DFT results

compound  symmetry  case  functional  remark  result
surface reaction AlClI₃_ads → AlClI₂_ads + I_ads on CoAl(110), Al/Co termination  -  -  r2SCAN+rVV10//rev-vdW-DF2  the same calculation in rev-vdW-DF2 missed its lab check; the saddle is mainly another motion than the bond's breaking; the slab's lower magnetic state isn't used  activation energy from the adsorbed reactant 0.07 eV
Pca2₁ Hf₀.₅Zr₀.₅O₂ with 6.25% Ge on the cation sites  -  biaxially strained (-1%) (111) film, one Hf₁₅Zr₁₅Ge₂O₆₄ special quasi-random supercell, monodomain state, direction 1 the long axis and direction 3 the polar axis, with P measured from fluorite  PBEsol  not checked against measurements  substrate-clamped piezoelectric constant d33,f in the out-of-plane direction -5.27 pm/V
beta-trisilicon tetranitride  P6₃/m, no. 176  Mg-for-Si substitution adjacent to the H interstitial, charge 0, spin 1/2, about Cs symmetry, nucleus: Si with 4 N at 1.71 to 1.73 Å, 1.73 Å from the atom with the most spin  PBEsol on HSE06 geometries  -  Voronoi spin population of the atom 0.007 electrons
a-InGaZnO (In:Ga:Zn = 3:1:2)  -  Zn atom (bonded to 4 O; 3.41 Å from the defect) at an O vacancy holding one H (charge +1; as H on metal; the missing O was bonded to 2 In and 2 Zn; nearest metals Zn at 1.9 Å, In at 2.1 Å, In at 2.9 Å, Zn at 3.1 Å and Ga at 3.1 Å)  LAK on r2SCAN geometries  such values missed their lab check; a learned potential made the glass  ⁶⁷Zn NMR quadrupolar coupling parameter C_Q 17.0 MHz
the aqueous cleavage of the Si-O bond of Si(OSi(OH)3)2F-OSi(OH)3 (a cluster model of SiO2) by HF2⁻  -  3 further explicit waters, etchant at 1 mol/L, associative path  LC-ωPBE-D3(BJ)/SMD//B3LYP-D4  this method missed its lab check  Gibbs energy change ΔG for forming the prereaction complex from the separated reactants at 25 °C -9.0 kJ/mol; G(TS1) − G(separated reactants) for Si–F bond formation with H transfer at 25 °C 43.1 kJ/mol; Gibbs energy change from the separated reactants to the first intermediate (adduct) at 25 °C 20.1 kJ/mol; ΔG of TS2 vs. separated reactants (H transfer, 25 °C) 28.6 kJ/mol; free energy of intermediate 2 (an adduct) with respect to the isolated reactants at 25 °C 25.9 kJ/mol; ΔG(TS3, Si–O cleavage) vs. separated reactants at 25 °C 41.0 kJ/mol
polar orthorhombic (Pca21) Hf₀.₅Zr₀.₅O₂ with Al on 6.25% of the cation sites and Ta on 6.25% of the cation sites  -  cell relaxed to zero stress, single Hf₁₄Zr₁₄Al₂Ta₂O₆₄ SQS, lowest-energy polarization inversion path found with no imposed uniformity, 32 f.u.  HSE06 on r2SCAN+rVV10 geometries  not checked against measurements  barrier height for polarization switching 21.6 meV per formula unit
a-InGaZnO₄ (cooling rate 270 K/ps)  -  Zn atom (bonded to 4 O; 3.82 Å from the defect) at an O vacancy holding one H (charge -1; as H on metal; the missing O was bonded to 2 In and 1 Ga; nearest metals Ga at 1.6 Å, In at 2.1 Å, In at 2.7 Å, Ga at 3.5 Å and Ga at 3.6 Å)  LAK on r2SCAN geometries  such values missed their lab check; a learned potential made the glass; it may ionize in a larger cell; metals trap two of the electrons, and in HSE06 such forms are almost never as stable as charge +1  ⁶⁷Zn NMR quadrupolar coupling parameter C_Q 13.3 MHz
polar orthorhombic (Pca21) HfO₂ with Nd on 6.25% of the cation sites and compensating vacancies on 1.56% of the O sites  -  relaxed lattice parameters and positions (zero stress), one Hf₃₀Nd₂O₆₃ SQS, no configurational averaging  r2SCAN+rVV10  not checked against measurements; 4f levels left out  theoretical E_gap (counting any defect levels) 3.86 eV
a 4-atom Al cluster on hydroxylated α-Al2O3(0001), with 15.3 bridging OH per nm²  -  lowest form found, unreacted with the surface  r2SCAN+rVV10  this method missed its lab check; may include a change of the surface itself  cluster binding energy per atom vs. separated adatoms on the surface (positive = bound) 0.99 eV; per-atom energy with the bulk metal as zero 1.43 eV; E_bind per atom, free-atom reference (positive = stable) 2.30 eV; dissociation energy into adsorbed 2-atom and 2-atom clusters 2.76 eV
SiCl₄ + SiH₂ → SiH₂ClSiCl₃ (insertion, gas phase)  -  -  ωB97M-V//ωB97X-D3(BJ)  this method missed its lab check on activation energies  singlet TS enthalpy relative to isolated reactants (T = 298 K) -5.1 kJ/mol
Ge-Ge bond-breaking step in germanium etching by aqueous F⁻ (cluster model Ge(GeH₃)F₂-GeH₃)  -  plus 3 explicit H2O, etchant conc. 1 M, proceeding associatively  PBE0-D3(BJ)/SMD//B3LYP-D4  this method missed its lab check; the change with temperature is unreliable; B3LYP-D4 and ωB97M-V disagree, so the saddle may be misplaced; ωB97M-V's barriers for Ge and SiGe are far above those from measured etch rates  lg(k/s⁻¹) per bond from Eyring theory at 80 °C and c(etchant) = 1 mol/L -8.4
amorphous HfO₂ surface with an OH density of 6.7 nm⁻²  -  H2O adsorbed on a full inhibitor layer of methoxytrimethylsilane (bound by SiMe3(OMe) + H* → SiC3H9* + CH4O; 2.5 per nm²), lateral cell area: 1.19 nm²  transition-state theory on r2SCAN+rVV10  this method missed its lab check on layers' densities and losses; one patch of a glass that a learned potential made  Arrhenius activation energy for molecular desorption (250 °C) 0.91 eV; log10 of the attempt frequency for molecular desorption in s⁻¹ at 250 °C 16.5; log10 of the first-order rate constant for molecular desorption in s⁻¹ at 150 °C 5.7; log10 of the first-order rate constant for molecular desorption in s⁻¹ at 250 °C 7.8; log10 of the first-order rate constant for molecular desorption in s⁻¹ at 350 °C 9.2; log10 of the first-order rate constant for molecular desorption in s⁻¹ at 450 °C 10.2